When Al on the Ti sublattice at the (011) twin in C54 TiSi2 (solute loading 0.88 atoms nm⁻², a the shortest axis, c the longest) is calculated with PBEsol (remark: not checked against measurements), the segregation energy from the same sort of site in bulk TiSi2 (negative if bound) (most stable site) is -0.53 eV.